- hydrogen-covered silicon (001)-2×1 surface with its in-plane lattice parameter changed by −3.0%, reaction Si3H8(g) + H* → SiH3* + Si2H6(g) (exchange with a surface group; the molecule's Si atom gives one of its own H atoms to the leaving group, and takes the surface's) at a surface Si atom, surface cell area 2.22 nm²: transition-state theory on r2SCAN+rVV10 (remark: not checked against measurements; a higher saddle may lie on the way; a lower path may exist) log10 of the reaction rate per free site in s⁻¹ from the gas at 1 Torr and 400 °C -10.4, log10 of the reaction rate per free site in s⁻¹ from the gas at 1 Torr and 600 °C -7.6, log10 of the reaction rate per free site in s⁻¹ from the gas at 1 Torr and 800 °C -5.8, log10 of the reaction rate per free site in s⁻¹ from the gas at 1 Torr and 1000 °C -4.6, log10 of the surface reaction rate constant in s⁻¹, starting from the adsorbed state, at 400 °C -1.0, log10 of the surface reaction rate constant in s⁻¹, starting from the adsorbed state, at 600 °C 2.2
- gas-phase electron-impact dissociative ionization Ru(CO)<sub>4</sub>(N<sub>2</sub>) + e⁻ → N<sub>2</sub>⁺ + Ru(CO)<sub>4</sub> + 2e⁻: ωB97M-V//ωB97X-D3(BJ) (remark: not checked against measurements) 0 K thermochemical limit for the reaction 16.25 eV
- added Li atom in a-ZnSnO<sub>3</sub>, charge state +1, averaged over the lowest-energy site in each cell: r2SCAN (remark: a learned potential made the glass) Bader charge of Li 0.91 e, total magnetic moment 0 μ_B
- W(110) (clean surface), reaction TaCl5 → TaCl4* + Cl*, 1.13 nm² surface unit cell: r2SCAN+rVV10 (remark: not checked against measurements) annealed-surface reaction energy, separated reactants to adsorbed products -5.49 eV
- dissociation of adsorbed CH<sub>2</sub>CHCH<sub>2</sub> into adsorbed CH<sub>2</sub>CH and CH<sub>2</sub> on the Si-terminated NiSi<sub>2</sub>(111) surface: rev-vdW-DF2 breaking C–C bond length in the transition state 2.54 Å, modulus of the imaginary harmonic frequency of the transition structure on a rigid slab 266 cm^-1, net adsorbate charge at the transition state from Bader analysis -1.98 e, zero-point energy correction to the forward activation energy -0.13 eV
- the aqueous equilibrium [Hg(H2O)6]²⁺ + C3H4N2 ⇌ [Hg(C3H4N2)(H2O)5]²⁺ + H2O, ligand, in any protonation state: pyrazole: ωB97M-V/SMD//B3LYP-D4 with 12 explicit outer waters (remark: this method missed its lab check; the method's mean absolute error on like measurements is 1.8 log units) lg K for complex formation at 25 °C 4.6, ΔG°_rxn(25 °C) -26.3 kJ/mol
- bare Ru(0001) slab, surface Ru atom (bonded to 9 Ru, and to O of the adsorbate; level with the adsorbate-free surface's top heavy atom; one of 3 alike) beside intact adsorbed Si(OEt)4, areal coverage of 0.99 per square nanometer: r2SCAN+rVV10 min. Ru-Ru bond distance 2.59 Å, max. Ru-Ru bond distance 2.77 Å, distance from surface Ru to the bonded O atom of the adsorbate 2.32 Å
- ZrHfO<sub>4</sub> [Cmmm], Cr-on-Hf substitution (Cr<sub>Hf</sub>): r2SCAN with HSE06 band edges (remark: such peaks were too low in GaN; this method missed its lab check on levels) peak photon energy emitted if electron capture by the 0 charge state is radiative 2.71 eV
- magnesium–chlorine neutral-atom pair in isolation, lowest-energy electronic solution found, vs. two non-interacting atoms: scalar-relativistic ωB97M-V (remark: not checked against measurements) interatomic potential energy U(r) at r = 1.5 Å 5.561 eV, interatomic potential energy U(r) at r = 1.6 Å 2.208 eV, interatomic potential energy U(r) at r = 1.8 Å -1.446 eV, interatomic potential energy U(r) at r = 2 Å -2.834 eV
- InGaZnO<sub>4</sub>:Se (R3m, 6.25% substitution on the O site, [Se] = 3.1×10²¹ cm⁻³), crystal with Ga and Zn in separate layers, periodic array of neutral dopants, site beside 1 Ga and 3 Zn, at the undoped r2SCAN lattice, site symmetry 3m, no spin-orbit coupling: TASK on r2SCAN geometries (remark: not checked against measurements; another form is close in energy, and other methods may prefer it; the valence band edge is ill-defined) calculated mean energy of the second-lowest impurity band in the gap (above the valence band edge) 0.44 eV, calculated bottom of the second-lowest impurity band in the gap (above the valence band edge) 0.18 eV, calculated top of the second-lowest impurity band in the gap (above the valence band edge) 0.65 eV, filling of the second-lowest impurity band in the gap 100 %, share on Se of the second-lowest impurity band in the gap 33 %, share on Se's neighbors of the second-lowest impurity band in the gap 27 %
- HCl adsorbed on the Rh (111) facet: optB88-vdW//rev-vdW-DF2 (remark: the same calculation in rev-vdW-DF2 missed its lab check) adsorption energy, with more negative values meaning stronger binding -0.34 eV
- hydrogenated amorphous silicon carbonitride (a-SiCN:H, 39 at.% H, Si<sub>36</sub>N<sub>22</sub>C<sub>28</sub>H<sub>54</sub> cell), one He atom, most stable location in one simulation box, center-to-nearest-atom distance in undisturbed glass: 3.08 Å, shortest contact: He···H 3.09 Å: PBE0-D3(BJ) on r2SCAN+rVV10 geometries (remark: not checked against measurements; the glass is a bond-switching model) solution energy E<sub>sol</sub> (gas-phase reference, negative = bound) -0.04 eV
- amorphous Al2O3 with 7.2 OH per nm², reaction O-H* + Ru(EtCp)2 → O-Ru(EtCp)* + EtCpH (Ru(EtCp)2 = bis(ethylcyclopentadienyl)ruthenium) at a full inhibitor layer of aniline (bound by aniline + OH* → C6H6N* + H2O; 4.5 per nm²), 1.11 nm² cell: optB88-vdW//r2SCAN+rVV10 (remark: not checked against measurements; from a constrained structure, not a true saddle; one patch of a glass that a learned potential made; the slab has a lower form) E<sub>TS</sub> relative to the separated reactants 8.31 eV, activation barrier relative to the adsorbed state 9.19 eV, change in transition-state energy on inhibition, inhibited minus uninhibited, most favourable site on each surface 7.77 eV
- octafluorocyclobutane adsorbed on fluorinated monoclinic HfO2(001), with 7.6 bridging F per nm², intact molecule, surface coverage 0.95 nm^-2: r2SCAN+rVV10 (remark: one of several forms of this termination; the surface is metastable, as it has a lower form) total Bader charge summed over the adsorbate atoms, net of nuclear charge 0.00 e, E<sub>vac</sub>(after adsorption) − E<sub>vac</sub>(before adsorption) -0.32 eV
- amorphous Ta2O5 with 4.7 OH per nm², reaction O-H* + hexyne → O-(hexyne·H)* (hexyne = 3-hexyne), 1.27 nm² cell, gas at 10 Pa: transition-state theory on rev-vdW-DF2//r2SCAN+rVV10 (remark: this method missed its lab check on sticking probabilities; a lower path may exist; one patch of a glass that a learned potential made; the saddle may be that of another motion; the slab has a lower form) log10 of the site-normalized net reaction rate in s⁻¹ at 150 °C, with competing channels neglected -8.3, log10 of the site-normalized net reaction rate in s⁻¹ at 250 °C, with competing channels neglected -7.0, log10 of the site-normalized net reaction rate in s⁻¹ at 350 °C, with competing channels neglected -6.1, log10 of the site-normalized net reaction rate in s⁻¹ at 450 °C, with competing channels neglected -5.4
- vitreous InGaZnO<sub>4</sub>, reaction Zn-O + H2O → Zn-OH + H-O of one molecule with one Zn-O bond, for one 1.97 Å Zn–O bond chosen for a low-energy transition state, attacked Zn bonded to 4 O, leaving O bonded to 2 Zn and 2 In at 84°, 113° and 166° to that bond: transition-state theory on r2SCAN+rVV10 (remark: not checked against measurements; a learned potential made the glass; other bonds change too; may be several orders of magnitude too high; the search is unsure in glasses with a metal; includes the molecule's move from another atom, where it may react more easily; the attacked bond doesn't fully break; no tunnelling or back reaction) log10 of the first-order rate constant in s⁻¹ at 25 °C for a molecule adjacent to the bond 9.1